Ag5 In2 O6 [P-31m] by DFT (r2SCAN) → magnetic moment 0.00 μB per atom
Al4 Ir3 Os1 [Im-3m] by DFT (r2SCAN) → volume 13.4 Å³ per atom
monoclinic LiVO3 [C2/c] by DD-r2SCANH → excess of the least direct gap over the band gap by DD-r2SCANH 0.13 eV
Mo3 Ta2 [I4/mmm] by DFT (r2SCAN) → volume 16.4 Å³ per atom
In8 Pb2 Tl1 [I4/mmm] by linear response in PBEsol → electron-phonon coupling λ 1.10
As1 C2 Hf2 P1 Ta2 [P-6m2] by DFT (r2SCAN) → volume 14.5 Å³ per atom
Mg1 Te2 Zn1 [I-42d] by DFT (r2SCAN) → calculated least direct gap 2.41 eV
rutile ZnF2 [P42/mnm], temperature: 900, bands: hse06, carriers: holes, doping: 19 by r2SCAN's bands fitted to HSE06's (with spin-orbit coupling) → band gap of the bands used, in HSE06 with spin-orbit coupling 6.14 eV
RbKNaAlH2F4 [P42/mmc] by r2SCAN+rVV10 → formation energy -2.44 eV per atom
S2 Sm1 [C2/m], temperature: 300 by Boltzmann equation in r2SCAN → mean lattice thermal conductivity in r2SCAN at 300 K 7.3 W/(m K), lattice thermal conductivity in its worst direction at 300 K by the Boltzmann equation in r2SCAN 6.74 W/(m K), ratio of the best direction's lattice thermal conductivity to the worst's at 300 K by the Boltzmann equation in r2SCAN 1.25, mean width of the phonons, as a share of their frequency, at 300 K by the Boltzmann equation in r2SCAN 1.12 %, share of the lattice thermal conductivity that is tunnelling between modes at 300 K by the Boltzmann equation in r2SCAN 1.27 %
Au1 Ca1 Ga1 [Pnma] by DFT (r2SCAN) → magnetic moment 0.00 μB per atom
Al1 Fe2 [P-3m1] by revTPSS → density 6.46 g/cm³, states at Fermi level 0.50 per eV per atom
Ca1 La1 O2 [I41/amd] by DFT (r2SCAN) → formation energy -3.01 eV per atom
N2 Zr3 [Immm] by DFT (r2SCAN) → width of the hyperbolic range of photon energy 0.00 eV, chroma C* 4, lightness L* 80, redness a* 0.00, yellowness b* 4, least plasma energy over polarisations 3.39 eV
Ca1 Ga1 Ir3 Y1 [R3m], spin-orbit: if heavy by Eliashberg theory (on r2SCAN's linear response, with PBEsol's spin-orbit correction) → superconducting temperature by isotropic Eliashberg theory in r2SCAN, with any correction for spin-orbit coupling 7.7 K, superconducting temperature by anisotropic Eliashberg theory in r2SCAN, with any correction for spin-orbit coupling 8.2 K, electron-phonon coupling λ 1.05, logarithmic mean energy of the phonons that couple 10.2 meV, Sommerfeld coefficient γ in r2SCAN, with any correction for spin-orbit coupling 26.54 mJ/(mol K²), London penetration depth without defects in r2SCAN, with any correction for spin-orbit coupling 100 nm
Ca4ZrIr [P4/nmm], wavelength: 633, thickness: 10 by PBEsol, from the optical spectrum → plasma energy of the free electrons 2.59 eV
Cu4MgNb2Te8 [C222] by DFT (r2SCAN) → volume 30.4 Å³ per atom
Al2 Mg1 N4 Si1 [Pmn21] by PBEsol, harmonic → lowest optical phonon at Γ (negative if imaginary) by PBEsol 217 cm⁻¹, highest phonon at Γ without the LO shift by PBEsol 868 cm⁻¹, lowest phonon among the waves that double the cell (negative if imaginary) by PBEsol 153 cm⁻¹, most imaginary phonon (negative, or 0 if there is none) by PBEsol 0 cm⁻¹, top of the phonon spectrum by PBEsol 958 cm⁻¹, mean phonon frequency by PBEsol 516 cm⁻¹
rocksalt DyBi by DFT (r2SCAN) → phonon-limited resistivity at 300 K along the best direction in r2SCAN 24.54 μΩ cm, ratio of the highest to the lowest resistivity by direction in r2SCAN 1.00, phonon-limited resistivity at 77 K by Ziman's formula in r2SCAN 4.78 μΩ cm, rise of the phonon-limited resistivity with temperature at 300 K in r2SCAN 0.347 % per K, Drude lifetime of the electrons at 300 K in r2SCAN 38.9 fs, plasma energy in r2SCAN 2.26 eV
Al2 La2 Se5 Te1 [Amm2] by r2SCAN+D4 → calculated band gap 0.66 eV
Mg3 O8 V2 [R-3m] by hybrid DFT (HSE06) → calculated least direct gap 5.00 eV; vs observed: Mg3 O8 V2 (Cmce): optical gap 3.85 eV (fundamental absorption boundary, optical absorption)
Li1 O2 Ta1 [P63/mmc], temperature: 300, grain: 20 by hybrid DFT (HSE06) → lattice thermal conductivity along c at 300 K by the Boltzmann equation in HSE06 5.94 W/(m K)
β-As2Te3 [R-3m], temperature: 300, bands: hse06, carriers: holes, doping: 19 by strained cells' stresses (r2SCAN+rVV10) → longitudinal modulus, as AMSET was given it 64 GPa
As1 In1 Na1 Sb3 [Pnma], temperature: 300 by DFT (r2SCAN) → lattice thermal conductivity along c at 300 K by the Boltzmann equation in r2SCAN 0.41 W/(m K)